[Buckingham (force field)] fluorite TiO2 (Fm-3m): energy relative to anatase = 92.60 meV per atom